LDA predicts that polar orthorhombic (Pca21) HfO2 with Al on 6.25% of the cation sites and compensating vacancies on 1.56% of the O sites ((111) film at 0% biaxial strain, one quasi-random Hf30Al2O63 cell, uniform polarization reversal through the tetragonal structure) (remark: the same calculation in r2SCAN+rVV10 missed its lab check; the tetragonal structure is distorted; real films switch at far lower fields) has an Ec (intrinsic, max. path slope, forward) of 12.3 MV/cm and an Ec (intrinsic, max. path slope, backward) of 7.8 MV/cm.

PBEsol on HSE06 geometries gives Ag on Si's site in α-quartz SiO2 (space group P3221) (charge 0, spin 1/2, about C2 symmetry, nucleus: O with 1 Si at 1.65 Å and 1 Ag at 2.05 Å, with the most spin, mean of 2 alike) (remark: HSE06, which gave the structure, may spread the hole too far) an isotropic hyperfine parameter a for ¹⁷O of -13.1 MHz, an anisotropic ¹⁷O hyperfine coupling constant b (A∥ = a + 2b) of -51.7 MHz, an e²qQ/h for ¹⁷O of -8.92 MHz and a net unpaired spin inside the atomic Voronoi polyhedron of 0.317 electrons.

HSE06 on r2SCAN+rVV10 geometries gives a free-standing (001) slab of nonpolar orthorhombic (Pbcn) HfO₂ with 4 cation layers (indexing cell: 4.9 × 5.7 × 5.2 Å, adsorbates: none) (remark: not checked against measurements) a surface formation energy (mean of both faces) of 1.63 J m⁻², an energy with respect to the bulk monoclinic (P21/c) phase of 778.5 meV per cation, an energy of the parent bulk crystal relative to the bulk monoclinic (P21/c) phase of 65.5 meV per cation and an unsigned vacuum potential jump ΔV_vac between opposite faces of 0.00 eV.

HSE06 gives migration of the Ge interstitial in β-trisilicon tetranitride (space group P6₃/m) (path: the lowest for long-range travel along one line, charge 0) (remark: not checked against measurements) a lowest principal value of the elastic dipole difference, saddle point minus orientation-averaged ground state (positive = expansive) of -1.7 eV, a second-largest eigenvalue of the migration dipole tensor P_sad − ⟨Pgs⟩, ground state averaged over its orientations, positive sign for dilation of 0.1 eV and a ΔP_max, largest principal elastic dipole of the transition state after subtracting the orientation-averaged ground-state dipole (positive for dilatation of the crystal) of 0.1 eV.

LAK on r2SCAN geometries gives an O atom (bonded to 2 In and 2 Zn; 3.44 Å from the defect) at interstitial H (charge +1; as a hydroxyl; nearest metals In at 2.6 Å, In at 2.7 Å, Zn at 2.8 Å, Zn at 3.0 Å and In at 3.1 Å) in low-density non-crystalline InGaZnO₄ (mass density 5.53 g/cm³) (remark: such values missed their lab check; a learned potential made the glass; the sign means little, as η is near 1) a ¹⁷O C_Q of -1.90 MHz.

r2SCAN on r2SCAN+rVV10 geometries predicts that the reaction Si-Si + NH3 → Si-NH2 + H-Si of one molecule with one Si-Si bond in hydrogenated amorphous Si network (H₁₂Si₁₀₈) in which 10% of the atoms are H (lowest obtained in a survey of bonds of the same type) (remark: barely checked against measurements; a learned potential made the glass; some cells of the glass have a lower form; probably about 0.2 eV too low, to judge by coupled cluster on molecules; the energy may include a settling of the glass) has an ETS (vs. free gas + empty glass) of 0.48 eV.

r2SCAN+rVV10 predicts that Al_Mo defect in a free-standing 2H-MoTe₂ monolayer (remark: such values missed their lab check) has a (1-/2-) CTL above the VBM of 1.29 eV, a (1-/2-) CTL below the CBM of -0.11 eV and an ε(-1/-2) − E_vac of -3.79 eV.

rev-vdW-DF2 gives the reaction Ni(iPr-amd)* → Ni(CH3CH(CH3)NC(CH3)NC(CH3)CH3)* + H* on Al/Ni-terminated NiAl(110) (iPr-amd: N,N'-diisopropylacetamidinate) (remark: this method missed its lab check) an activation energy (Ea) relative to the adsorbed reactant state of 1.30 eV.

harmonic transition-state theory on optB88-vdW//rev-vdW-DF2 predicts that dissociation of adsorbed CH₂NH₂ into CHNH₂* and H* on Si-terminated CoSi₂(111) (remark: the same calculation in rev-vdW-DF2 missed its lab check on barriers) has a log10 of the forward rate coefficient in s⁻¹ at 200 °C of 9.8, a log10 of the forward rate coefficient in s⁻¹ at 300 °C of 10.6, a log10 of the forward rate coefficient in s⁻¹ at 400 °C of 11.1 and a log10 of the site-normalized backward rate constant in s⁻¹ at unit coverages, 300 °C of 10.6.

ωB97X-D3(BJ) predicts that gaseous NHCl⁺ (triplet, cation of: chlorohydridonitrogen) (remark: a ground state's spin is unsure) has a Hirshfeld charge q(N) of 0.14 e, a Hirshfeld charge q(H) of 0.28 e, a Hirshfeld charge q(Cl) of 0.58 e, a Hirshfeld spin density on N of 1.21, a Hirshfeld spin density on H of 0.08 and a Hirshfeld spin density on Cl of 0.71.

rev-vdW-DF2 predicts that the band of the symmetric Ge-H stretch of GeH3 bonded to Si (one mode per cell) at the reacting site after the step GeH4(g) → GeH3* + H* (at two bonded surface atoms (bare Si and bare Si)) on H/Si(110) (H-capped everywhere but the reacting site) (simulation cell of 1.3 nm²) (remark: not checked against measurements; the product may have lower forms) has an IR band intensity per simulation cell (electric field along the surface normal) of 40 km/mol.

B2GP-PLYP-D3(BJ)//ωB97X-D3(BJ) predicts that the gas-phase dissociative electron attachment e⁻ + AsCl2(NHtBu) → AsCl2 + NHtBu⁻ (remark: not checked against measurements) has a thermochemical onset at 0 K of 2.13 eV.

ωB97M-V//r2SCAN+rVV10 gives dicobalt hexacarbonyl tert-butylacetylene adsorbed on bare MgO(100) (coverage 0.71 per nm², intact) (remark: not checked against measurements) an adsorption energy, defined as E(adsorbate/surface) − E(surface) − E(free adsorbate) of -1.03 eV.

r2SCAN+rVV10 gives a free-standing (111) film of 5 cation layers cut from cubic (fluorite, Fm-3m) CeO2 (with 3 H2O taken up on each face per 51 Å² cell) (remark: not checked against measurements; sensitive to the arrangement of H) an unsigned vacuum potential jump ΔV_vac between opposite faces of 0.43 eV and an ionisation energy minus that of the adsorbate-free film (taken from the bulk valence band edge, mean of both sides) of -0.26 eV.

LDA gives monoclinic (P21/c) Hf0.5Zr0.5O2 with Ge on 6.25% of the cation sites (clamped to the polar phase's (001) plane at -1% biaxial strain, in its own lowest orientation, one quasi-random Hf15Zr15Ge2O64 cell) (remark: not checked against measurements) a shortest pseudocubic lattice parameter of 4.927 Å, a median of the three pseudocubic lattice parameters of 5.162 Å and a longest pseudocubic lattice constant of 5.252 Å.

ωB97M-V/SMD//B3LYP-D4 gives the third transition state in the aqueous cleavage of the Si-N bond of SiF3-N(SiH3)2 (a cluster model of silicon nitride) by water (3 further explicit waters, in pure water, associative path; at this point: Si-N breaks) a bond order (Wiberg) of the Si–N linkage to the departing fragment of 0.26, an IAO partial charge of the central Si of 2.03 e and a charge of the departing N atom in the intrinsic atomic orbital basis of -1.13 e.

r²SCAN predicts that interstitial H in amorphous In-Ga-Zn-O with an In:Ga:Zn atomic ratio of 4:1:1 (q = -1, d(H–Zn) = 1.64 Å, d(H–In) = 1.86 Å, d_min(H···O) = 2.44 Å) (remark: a learned potential made the glass; this method's wavenumbers just missed their lab check) has a maximum harmonic vibrational wavenumber of H of 1580 cm-1 and a Bader charge of the hydrogen atom of -0.42 e.

ωB97M-V//ωB97X-D3(BJ) gives the gas-phase ion-pair formation e⁻ + AlMe2(dmp) → AlMe(dmp)⁺ + CH3⁻ + e⁻ (dmp: 3-dimethylaminopropyl) (remark: not checked against measurements) a thermochemical onset at 0 K of 8.27 eV.

harmonic transition-state theory on optB88-vdW//rev-vdW-DF2 gives dissociation of adsorbed Ru(cyclo[C(CHCH₃)CHCHCHCHCH])(CH₂CHCHCH₂) into Ru(CH₂CHCHCH₂)* and cyclo[C(CHCH₃)CHCHCHCHCH]* on Ru(10-11) (remark: the same calculation in rev-vdW-DF2 missed its lab check on barriers; no saddle, and the path may rise further) a log10 of the site-normalized backward rate constant in s⁻¹ at unit coverages, 300 °C of 7.8.

r2SCAN+rVV10 gives yttrium-doped wurtzite Al₀.₇₅Sc₀.₂₅N (8.33% of cation sites) ((0001) growth plane, +2% biaxial strain, disorder represented by a single quasi-random Al₃₂Sc₁₂Y₄N₄₈ supercell) (remark: the same calculation in HSE06 missed its lab check) a computed band gap (counting any defect levels) of 3.31 eV.

LAK on r2SCAN geometries gives a Ga atom (bonded to 5 O; 2.78 Å from the defect) at interstitial H (charge +1; as a hydroxyl; nearest metals Ga at 2.4 Å, Ga at 2.5 Å, Ga at 2.8 Å, Ga at 2.8 Å and In at 3.2 Å) in amorphous In-Ga-Zn oxide (In:Ga:Zn = 2:3:1) (remark: such values missed their lab check; a learned potential made the glass) a NQCC C_Q for Ga-71 of 13.6 MHz.

r²SCAN predicts that a Ga atom (bonded to 4 O; 3.08 Å from the defect) at interstitial H (charge +1; as a hydroxyl; nearest metals Ga at 2.5 Å, Ga at 2.5 Å, Ga at 2.7 Å, Ga at 2.8 Å and Ga at 3.1 Å) in amorphous indium-gallium oxide (1:5 In:Ga) (remark: not checked against measurements; a learned potential made the glass; without the cell's charged background, about 0.2 eV higher per unit of positive charge; with the core hole its sign may differ) has an initial-state Ga 1s core-level binding energy shift relative to the Ga average in the defect-free film of 0.08 eV and an initial-state gallium 1s core-electron binding energy minus that of the same atom without the defect of 0.08 eV.

a mean-field microkinetic model on r2SCAN+rVV10//rev-vdW-DF2 (worse than guessing on published processes) gives thermally driven atomic layer deposition of TiAl on (110)-oriented, aluminum-terminated gamma TiAl via successive TiF₄, AlI₃ and H₂ exposures (doses: 10 Pa for 2 s then 100 Pa for 10 s then 100 Pa for 10 s, with 5 s purges) (remark: this model missed its lab check; saturation is unsure, as dense layers rebuild the surface; the slab's lower magnetic state isn't used; etching; that may be false, as this functional puts deposition too far uphill) a net Al GPC at 300 °C of -0.56 atoms/nm² and a net Ti GPC at 300 °C of -0.56 atoms/nm².

HSE06 on r2SCAN geometries gives an O atom (bonded to 1 In, 1 Ga and 1 Zn; 2.92 Å from the defect) at an O vacancy holding one H (charge -1; as H on metal; the missing O was bonded to 1 Ga and 3 Zn; nearest metals Zn at 1.7 Å, Zn at 1.8 Å, Zn at 2.3 Å, Ga at 2.8 Å and In at 3.5 Å) in amorphous oxide with a metal composition of In:Ga:Zn = 1:2:1 (remark: such values missed their lab check; a learned potential made the glass; metals trap two of the electrons, and in HSE06 such forms are almost never as stable as charge +1) a ¹⁷O C_Q of 5.64 MHz.